formula, symmetry, system, theory, result
triclinic Mn4Al11, -, -, r²SCAN, largest local moment 2.62 Bohr magnetons; J_s 0.12 T; magnitude of the spin polarisation P at the Fermi energy 10 %
brownmillerite Sr2ScGaO5, -, -, r²SCAN, mean atomic volume 14.2 A^3/atom
rhombohedral La4Ni3Pb4, "R3, no. 146", -, r²SCAN, density ρ 8.89 g/cm³; decomposition energy (negative if stable) 205 meV per atom; atomization energy per atom 4.11 eV/atom; electronic DOS g(E_F) 0.70 per eV per atom
monoclinic Tl3S2, "P21/m, no. 11", (210) facet, r2SCAN+rVV10, γ_surf 0.29 J/m2
palmierite-type Ba3Nb2O8, "R-3m, no. 166", -, r2SCAN+rVV10, formation energy per atom -3.21 eV/atom
MnAl3, P-6m2, (10-12) surface, r²SCAN, γ_surf 1.38 J/m2
tetragonal Ba4Mo3O10, "I4/mmm, no. 139", -, r²SCAN, formation energy per atom -2.67 eV/atom
C15 CaPt2, Fd-3m, (111) surface, r²SCAN, workfunction 3.03 eV
monoclinic Fe6Ga, "C2/m, no. 12", (100) facet, r²SCAN, γ_surf 2.31 J/m2
CaMg2N2, P-3m1, (0001) surface, r²SCAN, VBM depth below vacuum 3.23 eV
orthorhombic Sc5Co, "Cmcm, no. 63", "double counting: fixed, bands: r2scan, kelvin: 600", r2SCAN+DMFT at 600 K with a fixed double counting, "percentage of magnetic-ion-derived states at the poorer edge of the DMFT gap E_g, reported as 0 if E_g is zero or set by a wide band 0.00 %"
Pd5Se4, P21/c, -, r²SCAN, magnetic moment 0.00 μB/atom